Computed values

cubic Cs2KNiF6 [Fm-3m], point defect Ba_Cs, substituted fraction x = 1/8 by DFT (PBEsol) => density of states within about 0.4 eV of the Fermi energy 0.362 states/eV per atom, spin polarisation of the electronic states near the Fermi level 52.74 %, cell spin magnetic moment 5 μB, highest spin moment of any atom 1.001 μB
tetragonal cesium superoxide(001), d_slab = 14.3 Å by r2SCAN meta-GGA => computed band-gap energy 0.0 eV
trigonal ZrNb2MoN4(11-20) [P3m1], d_slab = 6.0 Å by r2SCAN meta-GGA => work function Φ 3.8 eV
monoclinic Ca3Mg2Ag [C2/m], neutral point defect Mg_Ca (next to 3 Ag, 6 Ca and 5 Mg), pure-element reservoirs, 36-atom supercell by SevenNet-0 (machine-learned potential) => defect formation enthalpy ΔHf 0.4 eV
cubic HgTl(110) [Pm-3m], d_slab = 13.3 Å by SG4 => surface energy σ 0.3 J m-2
hexagonal Au3Ag2Bi3 [P63/mcm], point defect In_Ag, substituted fraction x = 1/8 by r²SCAN+SOC => density of states within about 0.4 eV of the Fermi energy 0.382 states/eV per atom
Ba2Cu3NiP8 [P-4m2] by DFT (PBEsol) => density of states within about 0.4 eV of the Fermi energy 0.216 states/eV per atom, mixing enthalpy with respect to I4/mmm BaNi2P4 and I4/mmm BaCu2P4 -14.76 meV atom⁻¹
tetragonal Ti4CrGa3(100) [I4/mmm], d_slab = 6.4 Å by HSE06 hybrid DFT (remark: doubtful: it includes the strain energy of another functional's geometry) => surface energy σ 2.0 J m-2
Pt4Pd4Zn [I4/mmm] by DFT (PBEsol) => elastic stiffness c33 290.9 GPa, elastic stiffness c44 89.35 GPa, Poisson's ratio (Voigt–Reuss–Hill average) 0.361, longitudinal wave velocity of the polycrystalline aggregate 4.508 km/s, polycrystalline transverse sound velocity 2.102 km/s, Debye temperature from elastic wave velocities 288.4 K
Hf6CN2 [P-31m], (11-20) surface, 11.1 Å film by vdW-DF3-opt2 (remark: doubtful: it includes the strain energy of another functional's geometry) => surface energy σ 2.7 J m-2
hexagonal VNiP [P-62m] by rev-vdW-DF2 (remark: doubtful: the average over energy may be far from the value at the Fermi level itself, and can even change the other way) => density of states within about 0.4 eV of the Fermi energy 0.933 states/eV per atom
Eu2OI2 [Ibam] by HSE06 hybrid DFT => computed largest Eg near the Fermi energy 1.397 eV, computed energy gap between occupied and unoccupied states 1.397 eV, highest spin moment of any atom 6.798 μB